When a (10-10)-oriented Sn3CdSe4 surface (R-3m) (6.0 Å film) is calculated with vdW-DF3-opt1, the electron affinity (EA) is 4.8 eV.
When a neutral fluorine interstitial in Ti2CeO6 (P-31m) (27-atom cell) is calculated with DFT (PBEsol), the total magnetization of the cell is 1 Bohr magnetons and the maximum atom-resolved spin moment is 0.431 Bohr magnetons.
We ran PBEsol+D3(BJ) on a (100)-oriented ZnHg4Se4Te surface (Imm2) (8.6 Å film) (remark: doubtful: it includes the strain energy of another functional's geometry) and found that its surface energy per unit area is 0.5 J/m2.
We ran HISS on a (10-10)-oriented Ga2Cu3Pd4 surface (P-3m1) (14.5 Å film) (remark: doubtful: it includes the strain energy of another functional's geometry) and found that its surface energy per unit area is 1.6 J/m2.